Calculated properties

Compound  Symmetry  System  Method  Result
Zn(OH)₂  P2₁2₁2₁, orthorhombic  -  HSE  lattice thermal conductivity (LTC) along the highest-LTC direction, HSE06-BTE, 300 K 7.25 W m-1 K-1
FeCo₅Ga₄  P4/mmm, tetragonal  -  r²SCAN  incompressibility 186 GPa
ScZrSn  P6₃/mmc, hexagonal  -  r²SCAN  √⟨v_F²⟩ 3.12 10⁵ m/s; ħω_p,a 2.56 eV; ω_p (E ∥ b) 2.56 eV; ħω_p,c 4.65 eV
BaGeO₃  I4₁/a, tetragonal  -  HSE  E_form -2.18 eV per atom
Y₃SiTe₂  Immm, orthorhombic  (001)-oriented surface  r2SCAN+rVV10  specific surface energy 0.76 J/m²
ScMg₂Zn  I4/mmm, tetragonal  -  GGA-PBEsol  300 K nanowire resistivity for a square cross section 8 nm on a side 31.3 μΩ cm
CaHo₂Zn₃  P4/mmm, tetragonal  -  r²SCAN  E_form -0.35 eV per atom
Mg₂HgZn₂Se₅  I4̄m2, tetragonal  -  AMSET without the carriers' screening of phonons (r2SCAN's bands fitted to HSE06's, with spin-orbit coupling)  electron mobility at 900 K (AMSET) 38 cm²/Vs; AMSET power factor at 900 K and optimal electron doping 2.7 μW/(cm K²); Seebeck coefficient calculated with AMSET at 900 K and an electron concentration of 10¹⁹ cm⁻³ -215 μV K⁻¹; peak n-type ZT at 900 K with an assumed lattice thermal conductivity 0.21; μ_e (AMSET, 900 K, second-best axis) 41 cm²/Vs; 1/τ_POP (electrons, pure crystal, 900 K) 227.5 per ps
SrGa₂S₄  Cccm, orthorhombic  -  r²SCAN  κ_L along a at room temperature (BTE, r2SCAN) 6.51 W m-1 K-1; lattice thermal cond. κ_latt ∥ b (T = 300 K, r2SCAN, Boltzmann eq.) 2.46 W m-1 K-1; κ_ph ∥ c (300 K, BTE, r2SCAN) 2.44 W m-1 K-1; phonon mean free path at 50% cumulative lattice thermal conductivity at room temperature (BTE, r2SCAN) 26.1 nm; κ_L (avg., isotopically pure, 300 K, r2SCAN-BTE) 3.83 W m-1 K-1; four-phonon contribution to the total scattering rate of heat-carrying phonons at room temperature (BTE, r2SCAN) 7.0 %
Nb3NiSi3  C2/m  (20-1) surface, no spin  r²SCAN  specific surface energy 2.05 J/m²
NiSnF₄  P1̄, triclinic  -  r2SCAN+U  volume 13.4 Å³/atom
Zn₂BeO₃  Imm2, orthorhombic  -  phonons at Γ and the response to a field (r2SCAN+rVV10)  low-frequency dielectric constant used as input to AMSET 8.7; polar phonon effective energy ħω_eff 80 meV
Ge₂Te₃  P3̄m1, trigonal  -  Ziman's formula (on r2SCAN's electron-phonon coupling, with PBEsol's spin-orbit correction)  temperature coefficient of the phonon-limited resistivity at room temperature (r2SCAN, with any spin-orbit correction) 0.342 % per K
Mg₂AlSbN₄  Pmn2₁, orthorhombic  -  r²SCAN  magnetic moment per atom 0.00 μ_B/atom
V₂Cu  Immm, orthorhombic  -  r²SCAN  D_calc 6.95 g/cm^3; energy relative to competing phases 141 meV/atom; cohesive energy per atom 4.27 eV per atom; DOS at the Fermi level 0.69 per eV per atom
Cu₅MgO₈  I4̄m2, tetragonal  -  r2SCAN+U  E_form -0.92 eV per atom